{"compound": "HfNbCrN3", "space_group": "C2/m", "method": "HSE", "remark": "not the ground state; doubtful", "volume [Å3/atom]": 10.6}
{"compound": "Ba6GaSb2", "space_group": "No. 189", "method": "rVV10", "DOS within ~0.4 eV of EF [states/eV per atom]": 1.025}
{"compound": "(110)-oriented In2MnZr2Se6 surface", "space_group": "No. 12", "system": "10.9 Å thick film", "method": "HLE16", "calculated energy band gap [eV]": 0.79}
{"compound": "GaS2", "space_group": "No. 2", "method": "PET-OMAD-S+D3(BJ) (machine-learned potential)", "remark": "doubtful: it relaxed to a cell whose proportions differ from the given one's by over 8%", "ΔHf [eV atom⁻¹]": -0.58}
{"compound": "Mg3RhAg2", "space_group": "No. 123", "system": "Mn atom occupying a Mg lattice site (13-fold site), 1 out of 12", "method": "DFT-LDA", "DOS within ~0.4 eV of EF [states/eV per atom]": 0.334, "spin polarization near the Fermi level [%]": 2.31, "net spin magnetisation per cell [Bohr magnetons]": 3.925, "largest atomic spin magnetic moment [Bohr magnetons]": 3.651}
{"compound": "Ti2Si3", "space_group": "No. 69", "method": "DFT-LDA", "DOS within ~0.4 eV of EF [states/eV per atom]": 0.368}
{"compound": "Pb2CdSeTe2", "space_group": "C2/m", "system": "(110) surface, 8.3 Å film", "method": "DFT-LDA", "remark": "doubtful: it includes the strain energy of another functional's geometry", "surface energy γ [J/m²]": 0.30}
{"compound": "Hf2SnSe4Te2", "space_group": "No. 156", "method": "r2SCAN+D3(BJ)", "DOS within ~0.4 eV of EF [states/eV per atom]": 0.166}